When WC-type CMo (biaxial ε_∥ = +2%, (0001) plane) is calculated with HSE03 (remark: without LO-TO splitting), the top zone-centre optical mode is 591 cm⁻¹. We ran PBEsol+DMFT on CuO (P4₂/mmc, #131) (in the unit cell of AgO) and found that its largest long-lived d-shell local moment in the paramagnetic state is 0.897 Bohr magnetons and its largest instantaneous d-shell moment m_inst is 0.962 Bohr magnetons. When AlAsNi₅ (P4/mmm, #123) is calculated with LDA, the N(E) within ~0.2 eV of E_F is 0.203 states/eV per atom. When I₂K (C2/m, #12) is calculated with vdW-DF2, the average volume per atom is 50.6 Å³ per atom. We ran r2SCAN on AlHgInTe₄ (I-4, #82) and found that its average volume per atom is 34.9 Å³ per atom. We ran r2SCAN on Sn4S7Se (R3m) (at 3 GPa) and found that its volume change is -5.834 %. When Ba2N (P4/nmm) is calculated with PBEsol (remark: doubtful), the ⟨d_NN⟩ is 2.442 Å and the ⟨d_NN⟩ (N site, 5-fold coordination) is 2.658 Å. We ran r2SCAN on AgAl₃As₂Se₂ (P-4m2, #115) and found that its wavenumber of the lowest-lying optical phonon at the Brillouin zone centre (negative if imaginary) is 37.57 cm⁻¹, its average high-frequency dielectric constant is 7.056 and its static refractive index n(0) averaged over directions is 2.656. We ran LDA on GaPdSn (F-43m, #216) (in the unit cell of PdAlSn) and found that its N(E) within ~0.2 eV of E_F is 0.338 states/eV per atom and its avg. Fermi velocity v_F is 10.70 10⁵ m/s. We ran PBEsol on Ag2ZnGeS4 (Pc) and found that its wavenumber of the lowest-lying optical phonon at the Brillouin zone centre (negative if imaginary) is 36.78 cm⁻¹. We ran PET-OMat-S (machine-learned potential) on AlB₂P₂Sb (P3m1, #156) and found that its wavenumber of the lowest-lying optical phonon at the Brillouin zone centre (negative if imaginary) is 95.32 cm⁻¹. We ran PBEsol on ordered Cd₀.₂₅Zn₀.₇₅S₀.₇₅Se₀.₂₅ (R3m, #160) (in the unit cell of MgZn₃S₃Se) (remark: doubtful) and found that its average high-frequency dielectric constant is 6.459 and its static refractive index n(0) averaged over directions is 2.541. We ran PBEsol on AuSTe₂ (Cm, #8) and found that its wavenumber of the lowest-lying optical phonon at the Brillouin zone centre (negative if imaginary) is 55.91 cm⁻¹ and its electron mean free path (EMFP) at 300 K is 4.470 nm. We ran r2SCAN on Cu2Al2S3O (Pm) (remark: doubtful) and found that its directionally averaged hole effective mass (harmonic mean) is 1.170 m_0. When CaNiO₆Ru (P312, #149) is calculated with PBEsol, the wavenumber of the lowest-lying optical phonon at the Brillouin zone centre (negative if imaginary) is 148.9 cm⁻¹. When As₄CsMg₃RbSi (P2, #3) (under +3% shear between [010] and [100]) is calculated with HSE06, the theoretical direct band gap is 1.842 eV. We ran PET-OMat-S (machine-learned potential) on ordered Mg₀.₃₇₅Hg₀.₆₂₅S₀.₆₂₅Te₀.₃₇₅ (P3m1, #156) (remark: without LO-TO splitting) and found that its top zone-centre optical mode is 345 cm⁻¹. We ran MS2 on Ge₂O₇SrZr (C2, #5) and found that its theoretical direct band gap is 4.336 eV. When K₂SSbScTe₃ (Pm, #6) (-1.2% uniaxial strain parallel to [001]) is calculated with PBEsol, the wavenumber of the lowest-lying optical phonon at the Brillouin zone centre (negative if imaginary) is 45.12 cm⁻¹, the average high-frequency dielectric constant is 9.755 and the static refractive index n(0) averaged over directions is 3.123. When C3IN (P21/m) (at 1.5 GPa) is calculated with HSE06+D3 (remark: without LO-TO splitting), the top zone-centre optical mode is 2380 cm⁻¹. When AuGa₂La (R-3m, #166) (biaxial ε_∥ = +1.5%, (0001) plane) is calculated with WC, the N(E) within ~0.2 eV of E_F is 0.476 states/eV per atom and the avg. Fermi velocity v_F is 5.470 10⁵ m/s. When MgTe₃Zn₂ (Cmc2₁, #36) is calculated with DSH, the theoretical band gap is 3.00 eV. We ran PET-MAD-S 1.6 (machine-learned potential) on BaMgSe2 (Pmmn) and found that its ΔE_f is -1.93 eV atom⁻¹. When HfTiCu (P4/nmm) is calculated with revTPSS (remark: doubtful: it includes the strain energy of another functional's geometry), the ΔE_f is -0.12 eV atom⁻¹.